DFT results

| compound | space group | method | bulk modulus K [GPa] |
|---|---|---|---|
| Te2Se | #13 | r2SCAN | 11 |